* orthorhombic ordered Hf0.25Ti0.75Si in #47, +1% biaxial strain in the (001) plane: DFT-PBE electronic DOS in a window of about ±0.2 eV centered on the Fermi energy 0.589 states/eV per atom, strain energy per atom 1.542 meV atom⁻¹, average in-plane stress (σxx + σyy)/2 (tensile > 0) 1.688 GPa
* NbSnS4 in P2/m, -2.25% uniaxial strain along [010]: PBE+D3(BJ) electronic DOS in a window of about ±0.2 eV centered on the Fermi energy 0.407 states/eV per atom, σ (uniaxial, tension positive) -2.702 GPa